Calculated properties

* gas-phase reaction Ir(cod)Cp + N2H4 → Ir(NH2NH)(cod) + CpH, cod: 1,5-cyclooctadiene: transition-state theory with Eckart tunneling on ωB97M-V//ωB97X-D3(BJ) (remark: this method missed its lab check on rates) log₁₀ reaction probability per collision (100 °C, high-pressure limit) -25.6, log₁₀ reaction probability per collision (200 °C, high-pressure limit) -21.4, log₁₀ reaction probability per collision (300 °C, high-pressure limit) -18.6, log₁₀ reaction probability per collision (400 °C, high-pressure limit) -16.7
* Mo(CH2CHCH2)4 + AlH3 → MoH(CH2CHCH2)3 + AlH2(CH2CHCH2) (gas-phase ligand exchange): transition-state theory with Eckart tunneling on ωB97M-V//ωB97X-D3(BJ) (remark: not checked against measurements; a lower saddle may exist; one step's saddle wasn't found in DFT; the pair may be trapped as a complex) log₁₀ reaction probability per collision (100 °C, high-pressure limit) -7.3, log₁₀ reaction probability per collision (200 °C, high-pressure limit) -6.5, log₁₀ reaction probability per collision (300 °C, high-pressure limit) -6.0, log₁₀ reaction probability per collision (400 °C, high-pressure limit) -5.6
* gas-phase Rh(hfac)(CO)2 + HCl ⟶ RhCl(CO)2 + Hhfac, Hhfac: hexafluoroacetylacetone (enol), hfac: hexafluoroacetylacetonate: transition-state theory with Eckart tunneling on ωB97M-V//ωB97X-D3(BJ) (remark: this method missed its lab check on rates) log₁₀ reaction probability per collision (100 °C, high-pressure limit) -11.4, log₁₀ reaction probability per collision (200 °C, high-pressure limit) -9.7, log₁₀ reaction probability per collision (300 °C, high-pressure limit) -8.6, log₁₀ reaction probability per collision (400 °C, high-pressure limit) -7.8
* silylation reaction SiHCl3 + Ir(acac)(cod) → Hacac + Ir(SiCl3)(cod) in the gas phase, Hacac: acetylacetone (enol), acac: acetylacetonate, cod: 1,5-cyclooctadiene: transition-state theory with Eckart tunneling on ωB97M-V//ωB97X-D3(BJ) (remark: not checked against measurements) log₁₀ reaction probability per collision (100 °C, high-pressure limit) -11.6, log₁₀ reaction probability per collision (200 °C, high-pressure limit) -9.6, log₁₀ reaction probability per collision (300 °C, high-pressure limit) -8.9, log₁₀ reaction probability per collision (400 °C, high-pressure limit) -8.5
* gas-phase oxygen transfer Rh(EtCp) + N2O → RhO(EtCp) + N2: transition-state theory with Eckart tunneling on ωB97M-V//ωB97X-D3(BJ) (remark: this method missed its lab check on rates; needs a change of spin, so may be far slower; overstated, as the saddle lies below the reactants; a far lower saddle may exist) log_10 P_r (reaction probability per collision, triplet path, HPL, 100 °C) -0.1, log_10 P_r (reaction probability per collision, triplet path, HPL, 200 °C) -0.6, log_10 P_r (reaction probability per collision, triplet path, HPL, 300 °C) -1.2, log_10 P_r (reaction probability per collision, triplet path, HPL, 400 °C) -1.7
* the gas-phase ligand exchange Pt(CH3)3Cp + AlCl3 → Pt(CH3)2CpCl + Al(CH3)Cl2: transition-state theory with Eckart tunneling on ωB97M-V//ωB97X-D3(BJ) (remark: not checked against measurements; a lower saddle may exist) log₁₀ reaction probability per collision (100 °C, high-pressure limit) -16.4, log₁₀ reaction probability per collision (200 °C, high-pressure limit) -14.3, log₁₀ reaction probability per collision (300 °C, high-pressure limit) -12.9, log₁₀ reaction probability per collision (400 °C, high-pressure limit) -11.9
* the gas-phase protolysis NbI5 + HN(CH3)2 → Nb(N(CH3)2)I4 + HI: transition-state theory with Eckart tunneling on ωB97M-V//ωB97X-D3(BJ) (remark: this method missed its lab check on rates; one step's saddle wasn't found in DFT) log₁₀ reaction probability per collision (100 °C, high-pressure limit) -7.1, log₁₀ reaction probability per collision (200 °C, high-pressure limit) -6.7, log₁₀ reaction probability per collision (300 °C, high-pressure limit) -6.5, log₁₀ reaction probability per collision (400 °C, high-pressure limit) -6.2
* oxidative addition reaction Pt(CH3)2(CO) + CH3CH2I → Pt(C2H5)(CH3)2I(CO) in the gas phase: transition-state theory with Eckart tunneling on ωB97M-V//ωB97X-D3(BJ) (remark: this method missed its lab check on rates; may be far slower at low pressure; backside and radical paths weren't searched) log₁₀ reaction probability per collision (100 °C, high-pressure limit) -11.3, log₁₀ reaction probability per collision (200 °C, high-pressure limit) -10.2, log₁₀ reaction probability per collision (300 °C, high-pressure limit) -9.5, log₁₀ reaction probability per collision (400 °C, high-pressure limit) -8.9
* gas-phase proton-transfer reaction W(OH)3Cl2 + H2O → W(OH)4Cl + HCl: transition-state theory with Eckart tunneling on ωB97M-V//ωB97X-D3(BJ) (remark: this method missed its lab check on rates; a structure keeps a stray imaginary mode; strong spin-orbit coupling is left out) log₁₀ reaction probability per collision (100 °C, high-pressure limit) -6.3, log₁₀ reaction probability per collision (200 °C, high-pressure limit) -5.9, log₁₀ reaction probability per collision (300 °C, high-pressure limit) -5.6, log₁₀ reaction probability per collision (400 °C, high-pressure limit) -5.4
* the gas-phase ligand exchange NbH3Cl2 + SiH4 → NbH4Cl + SiH3Cl: transition-state theory with Eckart tunneling on ωB97M-V//ωB97X-D3(BJ) (remark: not checked against measurements) log₁₀ reaction probability per collision (100 °C, high-pressure limit) -15.9, log₁₀ reaction probability per collision (200 °C, high-pressure limit) -13.2, log₁₀ reaction probability per collision (300 °C, high-pressure limit) -11.8, log₁₀ reaction probability per collision (400 °C, high-pressure limit) -10.7
* gas-phase protolysis RuCp2 + HBr → RuCpBr + CpH: transition-state theory with Eckart tunneling on ωB97M-V//ωB97X-D3(BJ) (remark: this method missed its lab check on rates) log₁₀ reaction probability per collision (100 °C, high-pressure limit) -22.4, log₁₀ reaction probability per collision (200 °C, high-pressure limit) -18.3, log₁₀ reaction probability per collision (300 °C, high-pressure limit) -15.7, log₁₀ reaction probability per collision (400 °C, high-pressure limit) -13.8
* gas-phase proton-transfer reaction Ti(NH2)3F + NH3 → Ti(NH2)4 + HF: transition-state theory with Eckart tunneling on ωB97M-V//ωB97X-D3(BJ) (remark: this method missed its lab check on rates) log₁₀ reaction probability per collision (100 °C, high-pressure limit) -16.5, log₁₀ reaction probability per collision (200 °C, high-pressure limit) -13.2, log₁₀ reaction probability per collision (300 °C, high-pressure limit) -11.5, log₁₀ reaction probability per collision (400 °C, high-pressure limit) -10.4
* ReF6 + SiH2Cl2 → ReHF5 + SiHCl2F (gas-phase ligand exchange): transition-state theory with Eckart tunneling on ωB97M-V//ωB97X-D3(BJ) (remark: not checked against measurements; strong spin-orbit coupling is left out) log₁₀ reaction probability per collision (100 °C, high-pressure limit) -16.6, log₁₀ reaction probability per collision (200 °C, high-pressure limit) -14.2, log₁₀ reaction probability per collision (300 °C, high-pressure limit) -12.7, log₁₀ reaction probability per collision (400 °C, high-pressure limit) -11.6
* TaH2Br3 + SiH4 → TaH3Br2 + SiH3Br (gas-phase ligand exchange): transition-state theory with Eckart tunneling on ωB97M-V//ωB97X-D3(BJ) (remark: not checked against measurements) log₁₀ reaction probability per collision (100 °C, high-pressure limit) -15.2, log₁₀ reaction probability per collision (200 °C, high-pressure limit) -12.9, log₁₀ reaction probability per collision (300 °C, high-pressure limit) -11.3, log₁₀ reaction probability per collision (400 °C, high-pressure limit) -10.2
* gas-phase ligand metathesis of dicarbonyl(cyclopentadienyl)ethylruthenium with TiCl4 giving dicarbonylchloro(cyclopentadienyl)ruthenium and Ti(C2H5)Cl3: transition-state theory with Eckart tunneling on ωB97M-V//ωB97X-D3(BJ) (remark: not checked against measurements) log₁₀ reaction probability per collision (100 °C, high-pressure limit) -22.5, log₁₀ reaction probability per collision (200 °C, high-pressure limit) -19.0, log₁₀ reaction probability per collision (300 °C, high-pressure limit) -16.7, log₁₀ reaction probability per collision (400 °C, high-pressure limit) -15.1
* protolytic ligand substitution of ZrCl4(g) with CH3C(O)OH(g) that produces Zr(CH3C(O)O)Cl3(g) and releases HCl(g): transition-state theory with Eckart tunneling on ωB97M-V//ωB97X-D3(BJ) (remark: this method missed its lab check on rates) log₁₀ reaction probability per collision (100 °C, high-pressure limit) -5.0, log₁₀ reaction probability per collision (200 °C, high-pressure limit) -5.0, log₁₀ reaction probability per collision (300 °C, high-pressure limit) -5.0, log₁₀ reaction probability per collision (400 °C, high-pressure limit) -5.0
* SnCl2 + GeH3 → SnCl + GeH3Cl (abstraction, gas phase): transition-state theory with Eckart tunneling on ωB97M-V//ωB97X-D3(BJ) (remark: overstated, as the saddle lies below the reactants) log₁₀ reaction probability per collision (100 °C, high-pressure limit) -3.7, log₁₀ reaction probability per collision (200 °C, high-pressure limit) -3.8, log₁₀ reaction probability per collision (300 °C, high-pressure limit) -3.9, log₁₀ reaction probability per collision (400 °C, high-pressure limit) -3.9
* gas-phase Co(acac)2 + CH3 -> Co(CH3C(O)CHC(CH2)O)(acac) + CH4, acac: acetylacetonate: transition-state theory with Eckart tunneling on ωB97M-V//ωB97X-D3(BJ) (remark: not checked against measurements) log₁₀ reaction probability per collision (100 °C, high-pressure limit) -8.4, log₁₀ reaction probability per collision (200 °C, high-pressure limit) -7.5, log₁₀ reaction probability per collision (300 °C, high-pressure limit) -6.8, log₁₀ reaction probability per collision (400 °C, high-pressure limit) -6.4
* the gas-phase ligand exchange MoOCl3 + SiH2Cl2 → MoH(O)Cl2 + SiHCl3: transition-state theory with Eckart tunneling on ωB97M-V//ωB97X-D3(BJ) (remark: not checked against measurements) log₁₀ reaction probability per collision (100 °C, high-pressure limit) -13.3, log₁₀ reaction probability per collision (200 °C, high-pressure limit) -11.9, log₁₀ reaction probability per collision (300 °C, high-pressure limit) -11.0, log₁₀ reaction probability per collision (400 °C, high-pressure limit) -10.3
* gas-phase proton-transfer reaction TiI4 + CH3SH → Ti(CH3S)I3 + HI: transition-state theory with Eckart tunneling on ωB97M-V//ωB97X-D3(BJ) (remark: this method missed its lab check on rates) log₁₀ reaction probability per collision (100 °C, high-pressure limit) -15.3, log₁₀ reaction probability per collision (200 °C, high-pressure limit) -13.0, log₁₀ reaction probability per collision (300 °C, high-pressure limit) -11.4, log₁₀ reaction probability per collision (400 °C, high-pressure limit) -10.3
* the gas-phase ligand exchange TiI4 + In(CH3)3 → Ti(CH3)I3 + In(CH3)2I: transition-state theory with Eckart tunneling on ωB97M-V//ωB97X-D3(BJ) (remark: not checked against measurements; part of the path wasn't followed, so the barrier may be higher) log₁₀ reaction probability per collision (100 °C, high-pressure limit) -7.5, log₁₀ reaction probability per collision (200 °C, high-pressure limit) -7.2, log₁₀ reaction probability per collision (300 °C, high-pressure limit) -6.9, log₁₀ reaction probability per collision (400 °C, high-pressure limit) -6.7
* gas-phase oxidative addition CuCp + H2O → CuHCp(OH): transition-state theory with Eckart tunneling on ωB97M-V//ωB97X-D3(BJ) (remark: this method missed its lab check on rates; may be far slower at low pressure) log₁₀ reaction probability per collision (100 °C, high-pressure limit) -17.0, log₁₀ reaction probability per collision (200 °C, high-pressure limit) -14.1, log₁₀ reaction probability per collision (300 °C, high-pressure limit) -12.2, log₁₀ reaction probability per collision (400 °C, high-pressure limit) -10.8
* gas-phase proton-transfer reaction TaH2F3 + H2 → TaH3F2 + HF: transition-state theory with Eckart tunneling on ωB97M-V//ωB97X-D3(BJ) (remark: this method missed its lab check on rates) log₁₀ reaction probability per collision (100 °C, high-pressure limit) -22.9, log₁₀ reaction probability per collision (200 °C, high-pressure limit) -18.8, log₁₀ reaction probability per collision (300 °C, high-pressure limit) -16.1, log₁₀ reaction probability per collision (400 °C, high-pressure limit) -14.2
* gas-phase proton-transfer reaction SiBr4 + PH3 → PH2SiBr3 + HBr: transition-state theory with Eckart tunneling on ωB97M-V//ωB97X-D3(BJ) (remark: this method missed its lab check on rates) log₁₀ reaction probability per collision (100 °C, high-pressure limit) -25.7, log₁₀ reaction probability per collision (200 °C, high-pressure limit) -21.2, log₁₀ reaction probability per collision (300 °C, high-pressure limit) -18.2, log₁₀ reaction probability per collision (400 °C, high-pressure limit) -16.0
* the gas-phase abstraction Al(CH3CH(CH3)O)(CH3)2 + F → Al(CH3CH(CH3)O)(CH2)(CH3) + HF: transition-state theory with Eckart tunneling on ωB97M-V//ωB97X-D3(BJ) (remark: in ωB97M-V at 300 °C it's limited by collisions, so only an upper bound; overstated, as the saddle lies below the reactants; the pair may be trapped as a complex) log₁₀ reaction probability per collision (100 °C, high-pressure limit) 0.0, log₁₀ reaction probability per collision (200 °C, high-pressure limit) 0.0, log₁₀ reaction probability per collision (300 °C, high-pressure limit) 0.0, log₁₀ reaction probability per collision (400 °C, high-pressure limit) 0.0
* oxidative addition reaction Mo(CH2CHCHCH2)2 + NH3 → MoH(CH2CHCHCH2)2(NH2) in the gas phase: transition-state theory with Eckart tunneling on ωB97M-V//ωB97X-D3(BJ) (remark: this method missed its lab check on rates; needs a change of spin, so may be far slower; another path, which needs no crossing of spins, may set the rate; may be far slower at low pressure) high-pressure-limit log₁₀(reaction efficiency per collision) on the singlet PES at 100 °C -8.7, high-pressure-limit log₁₀(reaction efficiency per collision) on the singlet PES at 200 °C -8.2, high-pressure-limit log₁₀(reaction efficiency per collision) on the singlet PES at 300 °C -7.8, high-pressure-limit log₁₀(reaction efficiency per collision) on the singlet PES at 400 °C -7.5
* gas-phase abstraction Rh(EtCp)(cod) + H → Rh(cyclo[CH2CH2CHCHCH2CHCHCH])(EtCp) + H2, cod: 1,5-cyclooctadiene: transition-state theory with Eckart tunneling on ωB97M-V//ωB97X-D3(BJ) (remark: not checked against measurements) log₁₀ reaction probability per collision (100 °C, high-pressure limit) -4.3, log₁₀ reaction probability per collision (200 °C, high-pressure limit) -3.9, log₁₀ reaction probability per collision (300 °C, high-pressure limit) -3.6, log₁₀ reaction probability per collision (400 °C, high-pressure limit) -3.4
* the gas-phase addition MoO2Cl2 + GeH4 → Mo(GeH3O)(OH)Cl2: transition-state theory with Eckart tunneling on ωB97M-V//ωB97X-D3(BJ) (remark: not checked against measurements; needs a change of spin, so may be far slower; may be far slower at low pressure; a path in another spin may be far faster) high-pressure-limit log₁₀(reaction efficiency per collision) on the singlet PES at 100 °C -29.0, high-pressure-limit log₁₀(reaction efficiency per collision) on the singlet PES at 200 °C -23.7, high-pressure-limit log₁₀(reaction efficiency per collision) on the singlet PES at 300 °C -20.3, high-pressure-limit log₁₀(reaction efficiency per collision) on the singlet PES at 400 °C -17.9
* the gas-phase ligand exchange SiHBr3 + BH3 → SiH2Br2 + BH2Br: transition-state theory with Eckart tunneling on ωB97M-V//ωB97X-D3(BJ) (remark: not checked against measurements) log₁₀ reaction probability per collision (100 °C, high-pressure limit) -11.5, log₁₀ reaction probability per collision (200 °C, high-pressure limit) -10.0, log₁₀ reaction probability per collision (300 °C, high-pressure limit) -9.0, log₁₀ reaction probability per collision (400 °C, high-pressure limit) -8.3
* gas-phase reaction Ir(acac)(CO)2 + PH3 → Ir(PH2)(CO)2 + acacH, Hacac: acetylacetone (enol), acac: acetylacetonate: transition-state theory with Eckart tunneling on ωB97M-V//ωB97X-D3(BJ) (remark: this method missed its lab check on rates; in ωB97M-V at 300 °C it's limited by the products' separation, so only an upper bound) log₁₀ reaction probability per collision (100 °C, high-pressure limit) -18.3, log₁₀ reaction probability per collision (200 °C, high-pressure limit) -13.9, log₁₀ reaction probability per collision (300 °C, high-pressure limit) -11.0, log₁₀ reaction probability per collision (400 °C, high-pressure limit) -9.2
* the gas-phase ligand exchange Sn(C2H5)Cl3 + Zn(C2H5)2 → Sn(C2H5)2Cl2 + Zn(C2H5)Cl: transition-state theory with Eckart tunneling on ωB97M-V//ωB97X-D3(BJ) (remark: not checked against measurements) log₁₀ reaction probability per collision (100 °C, high-pressure limit) -10.3, log₁₀ reaction probability per collision (200 °C, high-pressure limit) -9.7, log₁₀ reaction probability per collision (300 °C, high-pressure limit) -9.2, log₁₀ reaction probability per collision (400 °C, high-pressure limit) -8.9
* the gas-phase protolysis SiCl(CH3)2(NH2) + NH3 → SiCl(CH3)(NH2)2 + CH4: transition-state theory with Eckart tunneling on ωB97M-V//ωB97X-D3(BJ) (remark: this method missed its lab check on rates) log₁₀ reaction probability per collision (100 °C, high-pressure limit) -28.4, log₁₀ reaction probability per collision (200 °C, high-pressure limit) -23.6, log₁₀ reaction probability per collision (300 °C, high-pressure limit) -20.4, log₁₀ reaction probability per collision (400 °C, high-pressure limit) -18.0